r2SCAN predicts that Li4SnS4 in I41 has a crystallographic density Dx of 2.48 g/cm³, a formation energy ΔEcp relative to the most competing phases of 73 meV per atom and a cohesive energy of the solid of 3.51 eV atom⁻¹. As measured, Li4SnS4 (orthorhombic, Pnma) has a density of 2.6 g/cm³ (100 K, X-ray density).

PBE predicts that Cs2Hg3Se4 in Ibam has a crystallographic density Dx of 6.28 g/cm³, a formation energy ΔEcp relative to the most competing phases of -26 meV per atom and a cohesive energy of the solid of 2.00 eV atom⁻¹. As measured, it has a density of 6.83 g/cm³ (orthorhombic, X-ray density).

PBE gives Zn2Zr in P6/mmm a crystallographic density Dx of 7.08 g/cm³, a formation energy ΔEcp relative to the most competing phases of -14 meV per atom, a cohesive energy of the solid of 3.11 eV atom⁻¹ and a density of states at the Fermi energy of 0.85 per eV per atom. When Zn2Zr (cubic, Fd-3m) is measured, the density is 7.16 g/cm³.

r2SCAN gives BaOSZn in Cmcm a crystallographic density Dx of 5.32 g/cm³ and a formation energy ΔEcp relative to the most competing phases of -24 meV per atom.

r2SCAN+rVV10 predicts that K2P2Pt in Cmcm has a crystallographic density Dx of 4.33 g/cm³, a formation energy ΔEcp relative to the most competing phases of 29 meV per atom and a cohesive energy of the solid of 3.64 eV atom⁻¹.

r2SCAN+U predicts that Ba2La2Mn4O11 in Cmmm has a crystallographic density Dx of 6.40 g/cm³ and a formation energy ΔEcp relative to the most competing phases of -26 meV per atom.

r2SCAN gives zinc-blende SeZn in F-43m a crystallographic density Dx of 5.27 g/cm³, a formation energy ΔEcp relative to the most competing phases of -527 meV per atom and a cohesive energy of the solid of 2.85 eV atom⁻¹. Experimentally, it has a density of 5.27 g/cm³ (Irtran 4) and a cohesive energy of 119.2 kcal/mol (atomization energy per formula unit).

r2SCAN+rVV10 gives CuO4Pt2Tl in C2/m a crystallographic density Dx of 11.07 g/cm³ and a cohesive energy of the solid of 4.49 eV atom⁻¹.

r2SCAN+rVV10 gives AgBaTe3Y in Cmcm a crystallographic density Dx of 6.19 g/cm³ and a cohesive energy of the solid of 4.37 eV atom⁻¹.

r2SCAN+D4 gives O2SSb2 in Pmmn a crystallographic density Dx of 4.41 g/cm³ and a formation energy ΔEcp relative to the most competing phases of 93 meV per atom.

r2SCAN gives Ba4Bi2O in I4mm a crystallographic density Dx of 6.16 g/cm³, a formation energy ΔEcp relative to the most competing phases of -76 meV per atom and a cohesive energy of the solid of 3.93 eV atom⁻¹.

r2SCAN+D3 gives brucite (H2MgO2) a crystallographic density Dx of 2.48 g/cm³ and a formation energy ΔEcp relative to the most competing phases of -20 meV per atom. Measurements on it find a density of 2.36 g/cm³ (hexagonal, 298 K).